gas-phase ion-pair formation e⁻ + PdCl2(cod) → PdCl(cod)⁺ + Cl⁻ + e⁻, cod: 1,5-cyclooctadiene by ωB97M-V//ωB97X-D3(BJ) (remark: not checked against measurements) -> 0 K thermochemical limit for the reaction 6.39 eV